DFT results

Q: What does r2SCAN give for Co₇Mg₄P₆ [Im3̄m, cubic]?
A: The real part of the dielectric function at 633 nm is 4.9 and the absorptive part ε2 of the complex permittivity for 633 nm light is 23.

Q: What does r2SCAN give for Bi₂GeTi₆ [P6̄2m, hexagonal]?
A: The real part of the dielectric function at 633 nm is -1.7 and the absorptive part ε2 of the complex permittivity for 633 nm light is 15.

Q: What does r2SCAN give for AlRh₄Sc₅ [P4/mmm, tetragonal]?
A: The real part of the dielectric function at 633 nm is -3.3 and the absorptive part ε2 of the complex permittivity for 633 nm light is 13.

Q: What does r2SCAN give for Ca₂CuIr₂ [Immm, orthorhombic]?
A: The real part of the dielectric function at 633 nm is -0.75 and the absorptive part ε2 of the complex permittivity for 633 nm light is 9.5.

Task: estimate the r2SCAN result for Au₄Ca₃Sr₃ [Amm2, orthorhombic].
Answer: real part of the dielectric function at 633 nm -10 and absorptive part ε2 of the complex permittivity for 633 nm light 9.8

Q: What does r2SCAN give for InLa₃Sn₆ [Cmmm, orthorhombic]?
A: The real part of the dielectric function at 633 nm is -5.1 and the absorptive part ε2 of the complex permittivity for 633 nm light is 21.

Task: estimate the r2SCAN result for CuIr₃Rh₁₂ [P4/mmm, tetragonal].
Answer: real part of the dielectric function at 633 nm -35 and absorptive part ε2 of the complex permittivity for 633 nm light 35

Task: estimate the r2SCAN+U result for BiMn₂O₆Sr [I4mm, tetragonal].
Answer: real part of the dielectric function at 633 nm 1.6 and absorptive part ε2 of the complex permittivity for 633 nm light 3.8

Q: What does r2SCAN+rVV10 give for Au₃Ba₂MgSb₄ [P4̄m2, tetragonal]?
A: The real part of the dielectric function at 633 nm is 9.4 and the absorptive part ε2 of the complex permittivity for 633 nm light is 14.

Task: estimate the r2SCAN result for Al₃La₂Mn [R3̄m, rhombohedral].
Answer: real part of the dielectric function at 633 nm -5.9 and absorptive part ε2 of the complex permittivity for 633 nm light 24

Q: What does r2SCAN give for Al₃Hf₂Ir₂NiTi [Amm2, orthorhombic]?
A: The real part of the dielectric function at 633 nm is 2.8 and the absorptive part ε2 of the complex permittivity for 633 nm light is 25.

Task: estimate the r2SCAN result for N₅NbSc₄ [Immm, orthorhombic].
Answer: real part of the dielectric function at 633 nm -2.6 and absorptive part ε2 of the complex permittivity for 633 nm light 4.8